Simulation summary

Ca2 Pd2 Sn3 (C2/m) by r²SCAN -> interband imaginary permittivity ε″ at 3 eV 8.8, interband imaginary permittivity ε″ at 5 eV 7.1
Ba5 P8 (C2/m) by r2SCAN+rVV10 -> average Ba Bader charge 1.35 e, average P Bader charge -0.84 e
La5Al (Cmmm) by r²SCAN -> aluminum electric field gradient (V_zz) -0.80 ×10²¹ V/m², aluminum electric field gradient (EFG) asymmetry parameter 0.39, unsigned quadrupole coupling constant (QCC) of Al 2.83 MHz, highest nuclear quadrupole resonance frequency of aluminum 0.824 MHz
CaMn2(P2O7)2 (P1) by r2SCAN+U -> effective valence band density of states (300 K) 1.7e+20 cm^-3, energy separation to the next valence band of the same spin 0.11 eV, separation of the valence-band edges of the two spin channels 0.24 eV